Computed values

* Nb3Ga2 contact to ZnO(10-10): r2SCAN interfacial energy γ 1.25 J/m^2
* Pt(111) on ZrSiO4(100) (zircon structure): r²SCAN+rVV10 interfacial spacing d 2.00 Å
* HoMg(100) on Nb5Se4(110): r²SCAN+rVV10 ideal work of separation 2.01 J/m^2, closest atomic contact across the interface 2.70 Å, junction contact potential -0.74 eV
* Re3B contact to GaSb(110): r2SCAN interfacial energy γ 1.67 J/m^2
* crystalline VN deposited on Al2O3, with 4.5 O/nm² at the interface: r²SCAN with HSE06 band edges (remark: a learned potential made the glass; doubtful) p-type Schottky barrier 2.694 eV
* Hf0.7Si0.3O2 on a Ge substrate: r²SCAN with hybrid band edges (remark: a learned potential made the glass; this method failed its lab check) ΔEc (Hf0.7Si0.3O2 relative to Ge) 3.202 eV, ΔEv (Ge relative to Hf0.7Si0.3O2) 3.081 eV
* Pa-3 MgSe2(110) on P3m1 CuScS2(11-20): r²SCAN+rVV10 with HSE06 band edges ΔEv (MgSe2 relative to CuScS2) -0.53 eV, ΔEc (MgSe2 relative to CuScS2) 0.28 eV
* 1L SnS2/TiS2: r²SCAN+rVV10 unrelaxed W_sep 0.232 J/m^2, height of the monolayer above the substrate surface 3.299 Å, work function Φ of the contact 5.913 eV, sheet-induced vacuum level shift -0.129 eV
* Al0.6875Ga0.3125P/Al0.875Ga0.125P (substrate: Al0.75Ga0.25P(001)): HSE06 with spin–orbit coupling ΔEc (Al0.875Ga0.125P relative to Al0.6875Ga0.3125P) -0.109 eV, ΔEv (Al0.6875Ga0.3125P relative to Al0.875Ga0.125P) 0.113 eV, theoretical bandgap of Al0.6875Ga0.3125P 2.234 eV, theoretical bandgap of Al0.875Ga0.125P 2.239 eV
* nitrogen replacing silicon at the interface between CoSi2(110) and Si(110), areal density 1.59 × 10¹⁴ cm⁻²: r2SCAN (remark: another sort of site lies lower; a lone dopant may differ; an idealized interface; this method failed its lab check) Schottky barrier height for electrons, φBn 0.39 eV, hole barrier height 0.39 eV
* TaSb2(10-1) on YOF(0001): r²SCAN+rVV10 closest atomic contact across the interface 3.02 Å, interfacial dipole -0.03 eV
* I-42d CdGeAs2(110) on I-42d CdSiAs2(110): r²SCAN+rVV10 with dielectric-dependent hybrid r²SCAN band edges (remark: not checked against measurements) ΔEv (CdGeAs2 relative to CdSiAs2) 0.26 eV, ΔEc (CdGeAs2 relative to CdSiAs2) -0.83 eV
* CuAlTe2(110) on top of GaSb(110): HSE06 ΔEv (CuAlTe2 relative to GaSb) -0.60 eV
* β-AlIn0.25Ga0.75O3/β-AlGaO3 (substrate: β-AlGaO3(001)): a dielectric-dependent hybrid with spin–orbit coupling ΔEc (β-AlGaO3 relative to β-AlIn0.25Ga0.75O3) 0.490 eV, theoretical bandgap of β-AlIn0.25Ga0.75O3 5.842 eV, theoretical bandgap of β-AlGaO3 6.349 eV
* RuO2(101) contact on CaIn2P2(0001): r²SCAN+rVV10 with HSE06 band edges (remark: this method failed a lab check: a barrier's change between two metals on one substrate) n-type Schottky barrier 1.13 eV, p-type Schottky barrier 0.01 eV
* β-gallia-structured Ga2O3(010)–Pd(111) interface: r²SCAN+rVV10 interfacial spacing d 1.90 Å
* HfIr3 contact to InAlAs2(110): r²SCAN with HSE06 band edges (remark: this method failed its lab check) n-type Schottky barrier 0.57 eV, p-type Schottky barrier 0.79 eV
* PtSeTe/PtSTe vdW heterojunction: r²SCAN+rVV10 interlayer adhesion energy 14.13 meV Å⁻², vdW gap width 3.852 Å, interfacial dipole 0.017 eV
* Au dissolved in Ag: r2SCAN SFE slope dγ_SF/dc 0.282 mJ/m² per at.%, SFE of the pure metal 18.212 mJ/m², lattice volume expansion per solute atom 0.170 Å^3
* MgTiO3(10-14) on Bi4Si3O12(110): r²SCAN+rVV10 ideal work of separation 0.92 J/m^2, closest atomic contact across the interface 2.00 Å, interfacial dipole 0.11 eV
* 1L ZrS2/W(100): r²SCAN+rVV10 with HSE06 band edges (remark: the sheet didn't stay whole; this method failed a lab check: a barrier's change between two contacts, against spectra) n-type Schottky barrier 0.563 eV, p-type Schottky barrier 1.423 eV
* Gd5Si3 contact to α-Ga2O3(0001): r2SCAN interfacial energy γ -4.57 J/m^2
* Ta2Si(101) on InSbS3(001): r²SCAN+rVV10 closest atomic contact across the interface 2.40 Å, interfacial dipole -0.62 eV
* TiAl(001) contact on CrN(100): r²SCAN+rVV10 with HSE06 band edges (remark: this method failed a lab check: a barrier's change between two metals on one substrate) n-type Schottky barrier 0.33 eV, p-type Schottky barrier 1.29 eV